TiWRu₂ intermetallic in P4/mmm by MACE-MPA-0 (machine-learned potential) → elastic tensor component C44 122.9 GPa, Hill-averaged Poisson ratio 0.309, longitudinal wave speed cL in a polycrystal 5.973 km/s, speed of sound (shear waves, polycrystal) 3.141 km/s, Debye temperature from elastic constants 428.6 K
GeSi₂O₆ in C222, -1% (100) biaxial strain by PET-OMat-S (machine-learned potential) → E(ε) − E(0) 1.505 meV per atom, average in-plane stress (σxx + σyy)/2 (tensile > 0) -1.616 GPa
GaIn₃Se₃S in P3m1, +1.6% (0001) biaxial strain by PET-OMAD-S+D3(BJ) (machine-learned potential) (remark: without LO-TO splitting) → ω_max(Γ) 276 cm^-1
YInGa₂N₄ (yttrium indium gallium nitride) in Cm by DFT (r2SCAN) → computed band-gap energy 1.2 eV
Y₂InGaO₆ (yttrium indium gallium oxide) in P6̄m2 by DFT-PBEsol → cell volume per atom 13 Å3/atom
Hf₂ZrSnS₈ (hafnium zirconium tin sulfide) in P2/m by DFT (r2SCAN) → computed smallest valence-to-conduction band gap at the same k-point 0.955 eV
LiNaO (lithium sodium oxide) in I4/mmm by hybrid DFT (HSE06) → computed smallest valence-to-conduction band gap at the same k-point 1.458 eV
BaPbHf₂O₆ (barium lead hafnium oxide) in P4/mmm, at 5 gigapascals by DFT-PBEsol → lattice parameter a 4.095 Å, unit cell dimension c 8.186 Å, density 9.645 g/cc, average nearest-neighbour interatomic distance 2.212 Å, avg. NN distance at the Hf site (6 neighbors) 2.047 Å
HfGe₃O₈ in I4/mmm by MACE-MPA-0 (machine-learned potential) → cell volume per atom 10 Å3/atom
ZnCd₂WN₄ (zinc cadmium tungsten nitride) in Pc by GLLB-SC → CBM effective mass 0.69 m₀
Ba2PbWO6 in I4/m by DFT-PBEsol → lowest zone-centre optic mode frequency (negative when imaginary) -53.44 cm^-1
LiCu4PAs2 in P4/mmm by DFT-PBEsol → average DOS within approximately ±0.2 eV of the Fermi level 0.520 states/eV per atom